Tb3B2N4 in No. 71 was studied in r²SCAN, where its equilibrium crystal shape (ECS) elongation equals 1.28, its flatness of the minimum-surface-energy crystal shape equals 1.123, its dominant facet family's share of the equilibrium crystal shape (ECS) area equals 30 %, its area-averaged γ of the equilibrium crystal shape (ECS) equals 1.65 J m⁻², its 5 nm particle formation energy equals -1.478 eV atom⁻¹ and its equilibrium crystal shape (ECS) sphericity Ψ equals 0.92.
Within r²SCAN, Pt5GaSi in No. 123 is found to have an equilibrium crystal shape (ECS) elongation of 1, a flatness of the minimum-surface-energy crystal shape of 1.06, an area-averaged γ of the equilibrium crystal shape (ECS) of 1.74 J m⁻², a 5 nm particle formation energy of -0.379 eV atom⁻¹ and an equilibrium crystal shape (ECS) sphericity Ψ of 0.97.
Within r2SCAN+rVV10, CaLa4N4 in No. 87 is found to have an equilibrium crystal shape (ECS) elongation of 1, a flatness of the minimum-surface-energy crystal shape of 1.077, a dominant facet family's share of the equilibrium crystal shape (ECS) area of 32 %, an area-averaged γ of the equilibrium crystal shape (ECS) of 0.85 J m⁻², a 5 nm particle formation energy of -1.243 eV atom⁻¹ and an equilibrium crystal shape (ECS) sphericity Ψ of 0.93.
Within r²SCAN, Ti3SiN2 in No. 194 is found to have an equilibrium crystal shape (ECS) elongation of 1.65, a flatness of the minimum-surface-energy crystal shape of 1, a dominant facet family's share of the equilibrium crystal shape (ECS) area of 52 %, an area-averaged γ of the equilibrium crystal shape (ECS) of 1.93 J m⁻², a 5 nm particle formation energy of -1.339 eV atom⁻¹ and an equilibrium crystal shape (ECS) sphericity Ψ of 0.91.